Pt3ZnO6 (Cmmm), +1% uniaxial strain along [100] / r2SCAN / volume 11.3 Å³ per atom
SrBaRu2O6 (Fm-3m, No. 225) / PET-OMat-S (machine-learned potential) / volume 12.9 Å³ per atom
niobium phosphide (I4_1md, No. 109), under uniaxial strain of -1.6% in the [110] direction / PBEsol / volume 15.4 Å³ per atom
Nb2W2SSe7 (P3m1, No. 156), 2 GPa / PBE+D3(BJ) / volume 19.5 Å³ per atom
Cs2TaNbO6 (Pmm2), -1.2% biaxial strain in the (001) plane / PBE / volume 18.4 Å³ per atom
MgHg2SnO5 (P3m1, No. 156) / r²SCAN+D3(BJ) / volume 13.6 Å³ per atom
PbCdS2O6 (Pm, No. 6), biaxial ε_∥ = -0.75%, (001) plane / PET-OMAD-S (machine-learned potential) / volume 13.3 Å³ per atom
Au2Cl3 (R-3c, No. 167) / SevenNet-l3i5 (machine-learned potential) / volume 23.5 Å³ per atom
L12 Ni3Ga / PBEsol / volume 11.0 Å³ per atom
GaAl2As3 (P3m1, No. 156) / PBE+D4 / volume 22.9 Å³ per atom
TaCu (P4/nmm, No. 129) / PET-OMat-S (machine-learned potential) / volume 15.3 Å³ per atom
Na2PtO6 (R-3, No. 148), 6 GPa / PET-OMat-S+D3(BJ) (machine-learned potential) / volume 10.6 Å³ per atom